DFT results

compound	symmetry	system	functional	remark	result
tetragonal AuCu2	I4/mmm	+0.5% [110] uniaxial strain	DFT-PBEsol	-	density of states within about 0.2 eV of the Fermi energy 0.300 states/eV per atom; average band velocity magnitude at E_F 10.29 10⁵ m/s; energy relative to the unstrained structure 0.129 meV per atom; uniaxial stress (tension positive) 0.566 GPa
CoPtNi2Al4	I4/mmm	-1.5% biaxial strain in the (001) plane	revPBE	-	density of states within about 0.2 eV of the Fermi energy 0.484 states/eV per atom; spin polarisation in the vicinity of the Fermi level -22.99 %; maximum atom-resolved spin moment 0.883 μB
hexagonal WRuO4	P-6m2	-	r2SCAN+D3(BJ)-ATM	-	density of states within about 0.2 eV of the Fermi energy 0.323 states/eV per atom; spin polarisation in the vicinity of the Fermi level 65.87 %; maximum atom-resolved spin moment 1.054 μB
monoclinic Nb3CrC2	Cm	-	DFT-PBEsol	-	density of states within about 0.2 eV of the Fermi energy 0.585 states/eV per atom
MnFeCo	I4mm	+3.38% shear strain between [100] and [001]	DFT (r2SCAN)	-	density of states within about 0.2 eV of the Fermi energy 0.760 states/eV per atom; average band velocity magnitude at E_F 3.553 10⁵ m/s; spin polarisation in the vicinity of the Fermi level -38.89 %; maximum atom-resolved spin moment 3.050 μB
orthorhombic TaOS	Pmn21	-	DFT-PBE	-	density of states within about 0.2 eV of the Fermi energy 0.450 states/eV per atom
FeB-type YPt	Pnma	-	DFT-PBE	-	density of states within about 0.2 eV of the Fermi energy 0.567 states/eV per atom
tetragonal TaVS5	I4mm	pressure: 1.5 GPa	DFT-PBE	-	density of states within about 0.2 eV of the Fermi energy 0.575 states/eV per atom
rhombohedral AuAlN2	R3m	-	DFT-PBEsol	-	density of states within about 0.2 eV of the Fermi energy 0.582 states/eV per atom; average band velocity magnitude at E_F 2.938 10⁵ m/s
tetragonal AuCuAl4	I422	-1% [001] uniaxial strain	DFT-PBE	-	density of states within about 0.2 eV of the Fermi energy 0.333 states/eV per atom
Sn2SiGe3	P3m1	-	r2SCAN+rVV10	doubtful	density of states within about 0.2 eV of the Fermi energy 0.026 states/eV per atom
tetragonal FeCo3	P4/mmm	-	DFT-PBEsol	-	density of states within about 0.2 eV of the Fermi energy 1.065 states/eV per atom; average band velocity magnitude at E_F 3.265 10⁵ m/s; spin polarisation in the vicinity of the Fermi level -58.45 %; maximum atom-resolved spin moment 2.422 μB